Computed values

Q: What does PBEsol on rescaled r²SCAN geometries give for the H_i defect in NV2 (P-31m) (under 1 bar of H2, if no compound forms) (remark: not checked against measurements; beyond the dilute limit, so only a formal value)?
A: The log10 of the solubility in H atoms per host atom (100 °C) is -0.4.

Q: What does DD-r²SCAN give for interstitial H next to interstitial N in monoclinic HfO2 (P21/c) (net spin 0 μB at charge +2 and 1 μB at charge +1, in a metastable form at charge +1) (remark: one charge is never the lowest (negative U); the host also self-traps holes; such values missed their lab check)?
A: The vertical emission energy if radiative (hole capture at charge +1) is 4.32 eV.

Task: estimate the r²SCAN+rVV10 result for the etch step (*Si)GeH3 + HCl(g) → *SiH + GeH3Cl(g) (HCl breaking the last Ge-Si back bond) on mono-H-terminated Si(111), one H per top-layer Si (1.15 nm² cell).
Answer: zero-point correction to the activation barrier (from the adsorbed state) -0.03 eV, zero-point correction to the transition-state energy (relative to the separated reactants) 0.00 eV, zero-point correction to the adsorption energy before reaction 0.02 eV and zero-point correction to the reaction energy (from the separated reactants to the separated products) 0.05 eV

Task: estimate the ωB97M-V//PBE0-D3(BJ) result for the gas-phase reaction MgCp(OH) → MgCp + OH (remark: not checked against measurements).
Answer: bond dissociation enthalpy at 298 K 459.4 kJ/mol, Gibbs energy of reaction at 298 K and 1 bar 424 kJ/mol, Gibbs energy of reaction at 500 K and 1 bar 398 kJ/mol and Gibbs energy of reaction at 700 K and 1 bar 373 kJ/mol

Task: estimate the DFT (r2SCAN) result for wurtzite Al0.67Sc0.33N in which Ti replaces 4.17% of the cations and C replaces 4.17% of the anions (stress-free, one quasi-random Al30Sc16Ti2C2N46 cell, single domain) (remark: the same calculation in r2SCAN+rVV10 missed its lab check).
Answer: piezoelectric constant d33 23.4 pm/V, piezoelectric constant d31 -8.2 pm/V, piezoelectric constant d15 -1.9 pm/V and piezoelectric constant d33,f of a clamped film (along c) 12.78 pm/V

Q: What does hybrid DFT (HSE06) give for the V_O-Si_Hf associate in ordered Hf0.5Zr0.5O2 (Pc) (an ordered alloy, in its lowest form at each charge) (remark: the supercell may bias an open shell's anisotropy; not checked against measurements)?
A: The lowest principal value of the elastic dipole (positive if it expands the crystal) (charge -1, Fermi level at the valence band top) is 0.4 eV, the middle principal value of the elastic dipole (positive if it expands the crystal) (charge -1, Fermi level at the valence band top) is 4.4 eV and the highest principal value of the elastic dipole (positive if it expands the crystal) (charge -1, Fermi level at the valence band top) is 7.2 eV.

Q: What does hybrid DFT (HSE06) give for vanadium on Mo's site in free-standing monolayer 2H-MoS2 (remark: a hybrid suits the metal reservoir poorly; not checked against measurements)?
A: The formation energy when neutral (from bcc V and bcc Mo) is 0.28 eV.

Q: What does rev-vdW-DF2 give for the band of the scissor of NH2 bonded to Hf and Si (mixed with the scissor of NH2 bonded to Hf; 4 modes per cell) at the reacting site after the step N-HfCl3* + NH3 → N-HfCl2(NH2)* + HCl (earlier: HfCl4 binds at N-H and loses Cl as HCl) on β-Si3N4(0001) (NH2: 6.0 nm⁻², NH: 6.0 nm⁻²) (1.5 nm² cell) (remark: not checked against measurements; the product may have lower forms)?
A: The infrared intensity (per cell, field normal to the surface) is 30 km/mol.

Task: estimate the r²SCAN + Boltzmann transport with a constant mean free path result for δ′-Ti2N (I41/amd) (r2SCAN structure) (remark: this method missed its lab check; the mean Hall coefficient's sign depends on the scattering that is assumed; the bands' parts of the mean Hall coefficient nearly cancel, so unequal scattering could change even its sign).
Answer: ordinary weak-field Hall coefficient at 295 K (negative if electron-like) (field along a) 1.03 ×10⁻¹⁰ m³/C, ordinary weak-field Hall coefficient at 295 K (negative if electron-like) (field along c) -0.490 ×10⁻¹⁰ m³/C and ordinary weak-field Hall coefficient at 295 K (negative if electron-like) (averaged over directions) 0.524 ×10⁻¹⁰ m³/C

Task: estimate the harmonic transition-state theory on RPBE//rev-vdW-DF2 result for the reaction AlH3(N(CH3)3)* → AlH2(N(CH3)3)* + H* on Al/Ni-terminated NiAl(110) precovered with 6.4 Cl per nm² (0.94 nm² cell) (remark: the layer rearranges into a higher form than its reference, and a lower one may exist; the search may have missed a lower arrangement of the layer; may be too fast, as any rise to the separated fragments isn't counted).
Answer: log10 of the forward rate constant in s⁻¹ (200 °C) 10.7, log10 of the forward rate constant in s⁻¹ (300 °C) 11.2, log10 of the forward rate constant in s⁻¹ (400 °C) 11.5 and log10 of the reaction probability per collision from the gas (300 °C, if the layer doesn't block it) 0.0

Q: What does r²SCAN ΔSCF give for an O atom (neighbours Ga at 1.91 Å (which has 5 O), In at 2.04 Å (5 O), In at 2.19 Å (6 O); 3.23 Å from the defect) at an O vacancy holding one H (charge -1; as H on metal; the missing O was bonded to 3 In; nearest metals In at 2.1 Å, In at 2.1 Å, In at 2.2 Å, Ga at 3.3 Å and In at 3.3 Å) in amorphous oxide with a metal composition of In:Ga:Zn = 2:1:2 (remark: not checked against measurements; a learned potential made the glass; metals trap two of the electrons, and in HSE06 such forms are almost never as stable as charge +1; without the cell's charged background, about 0.2 eV higher per unit of positive charge)?
A: The core-level O 1s binding-energy shift (relative to its element's mean in the defect-free film) is -0.92 eV.

Q: What does LAK on r²SCAN geometries give for an In atom (neighbours O at 2.08, 2.11, 2.17, 2.17, 2.29 and 2.59 Å; nearest metal In at 3.18 Å; 5.01 Å from the defect) at an O vacancy (charge +1; the missing O was bonded to 4 In; nearest metals In at 2.2 Å, In at 2.3 Å, In at 2.5 Å, In at 2.5 Å and Ga at 3.5 Å) in low-density amorphous structure of InGaZnO4 at 5.53 grams per cubic centimetre (remark: a learned potential made the glass; this form is never the stable one in HSE06)?
A: The net s spin on the atom (in its PAW sphere) is 0.003 electrons, the net p spin on the atom (in its PAW sphere) is 0.001 electrons and the net d spin on the atom (in its PAW sphere) is 0.001 electrons.

Task: estimate the binary-encounter-Bethe (BEB) theory on Hartree-Fock orbitals with an ωB97M-V threshold result for gaseous GeH2(vinyl) (name: dihydrido(vinyl)germanium) (remark: not checked against measurements).
Answer: electron-impact ionization rate coefficient (Maxwellian electrons, kT = 2 eV) 5.1e-16 m³/s, electron-impact ionization rate coefficient (Maxwellian electrons, kT = 3 eV) 3.1e-15 m³/s, electron-impact ionization rate coefficient (Maxwellian electrons, kT = 5 eV) 1.6e-14 m³/s and electron-impact ionization rate coefficient (Maxwellian electrons, kT = 10 eV) 7.4e-14 m³/s

Q: What does rev-vdW-DF2 give for the reaction Ir(CH2CHCH2)3* → Ir(CH2CHCH2)2(CH2CHCH)* + H* on Al/Ir-terminated IrAl(110) (remark: this method puts whole depositions too far uphill)?
A: The reaction energy (each species adsorbed separately) is -2.63 eV.

Task: estimate the DFT (r2SCAN) result for the inversion domain boundary of the type IDB* on (10-10) in AlN (P63mc) (under 2% compressive biaxial strain in the plane, repeated every 30 Å) (remark: not checked against measurements).
Answer: calculated band gap narrowing 0.084 eV, valence band edge relative to the perfect crystal's 0.064 eV and conduction band edge relative to the perfect crystal's -0.019 eV

Q: What does PBEsol ΔSCF on r²SCAN+rVV10 geometries give for an N atom (bonded to 2 H, and to 2 Ir of the surface) of intact adsorbed NH2 on 0.25 ML O(fcc)/Ir(111)-(2×2) (coverage 0.98 per nm²) (remark: not checked against measurements)?
A: The core-level N 1s binding-energy shift (relative to N bonded to 3 H in gaseous NH3, after adding the adsorbate-free surface's work function) is -1.21 eV.

Q: What does LC-ωPBE-D3(BJ)/SMD//B3LYP-D4 give for the aqueous cleavage of the Si-Si bond of SiH3-SiH3 (a cluster model of silicon) by HF2⁻ with NH4⁺ (3 further explicit waters, etchant at 1 mol/L, its parts already together, an alternative to the lowest path found, direct path with no adduct) (remark: this method missed its lab check)?
A: The Gibbs energy barrier at 25 °C (largest rise from the reactants or any minimum reached first) is 119.3 kJ/mol.

Q: What does RPBE give for Mg substitution for Co at the Σ11 (113)[1-10] symmetric tilt GB in fluorite CoSi2 (one solute atom per 0.94 nm²) (remark: not checked against measurements; the fracture surfaces are metastable)?
A: The Rice-Wang change in the work of separation per solute atom (negative if embrittling) (solute at its most stable site on either fracture surface) is -1.35 eV.

Task: estimate the HISS result for Cd on Si's site in α-quartz SiO2 (P3221) (net spin 1 μB at charge +1 and 0 μB at charge 0) (remark: it has rearranged away from the named sites; the same atoms are lower as another defect; this method missed its lab check).
Answer: transition level above valence band (+1/0) 2.06 eV and transition level below conduction band (+1/0) 6.92 eV

Task: estimate the r²SCAN+rVV10//rev-vdW-DF2 result for the dissociation of CH3NH2* into CH3NH* and H* on N-terminated ε-TaN(10-11) (remark: the same calculation in rev-vdW-DF2 missed its lab check).
Answer: activation barrier from the adsorbed reactant 0.87 eV and energy of the transition state relative to the gas-phase reactant -1.17 eV

Task: estimate the ωB97M-V//ωB97X-D3(BJ) result for anion dissociation (TaFCl4⁻ → TaFCl3⁻ + Cl, gas phase) (remark: not checked against measurements; far from the other functionals; spin-contaminated).
Answer: dissociation energy at 0 K 4.40 eV

Task: estimate the rev-vdW-DF2 result for the aluminum acetylacetonate species Al(acac)(CH3)2 on Ru(10-15) (acac: acetylacetonate) (remark: some starts fell apart, so it may be short-lived).
Answer: zero-point energy change on adsorption -0.08 eV, net Bader charge on the adsorbate -0.13 e, work function change on adsorption (one adsorbate per 1.69 nm²) -0.64 eV and highest harmonic wavenumber of the adsorbate 3069 cm-1

Q: What does hybrid DFT (HSE06) give for Hf on Mo's site in free-standing monolayer 2H-MoSe2 (remark: such values missed their lab check)?
A: The transition level above valence band (+1/0) is -0.01 eV, the transition level below conduction band (+1/0) is 1.98 eV, the transition level relative to the vacuum level (+1/0) is -5.73 eV, the transition level above valence band (0/-1) is 0.76 eV, the transition level below conduction band (0/-1) is 1.21 eV and the transition level relative to the vacuum level (0/-1) is -4.96 eV.

Q: What does DFT-PBEsol give for the ferroelectric orthorhombic phase of HfO2 with 50% Zr on cation sites, the dopants filling neighbouring cation layers perpendicular to [100] one after another (stress-free, Hf16Zr16O64 cell, uniform polarization reversal with the polar and spacer layers swapping roles) (remark: the same calculation in r2SCAN+rVV10 missed its lab check; another path to the same state is lower; real films switch at far lower fields)?
A: The intrinsic coercive field from the path's steepest slope (forward) is 16.9 MV/cm and the intrinsic coercive field from the path's steepest slope (backward) is 17.0 MV/cm.